Simulation summary

Zn5NiSc6 (Cmmm), (010) slab, 6.9 Å film | GGA-PBEsol | work function: 4.01 eV
TiF, Br substituting for F in a sheet, 1 in 18 | r²SCAN+SOC | work function: 4.05 eV
molybdenum, thin (001)-oriented layer, about 8 Å thick, with Nb for the outermost Mo | r²SCAN | work function: 3.82 eV
NiRuMo (P2_1/m), (010) slab, 6.3 Å film | r²SCAN | work function: 4.85 eV
Rh3IrMg4 (R-3m), (10-10) slab, 5.0 Å film | r²SCAN | work function: 3.60 eV
Sn4Au3 (C2/m), (100) slab, 11.3 Å film | GGA-PBEsol | work function: 4.34 eV
Zn3Mg4 (P6_3/m), (0001) slab, 9.2 Å film | MVS | work function: 3.88 eV
SrSiV2O8 (P-3), (11-20) surface, 7.9 Å film | r²SCAN | work function: 5.70 eV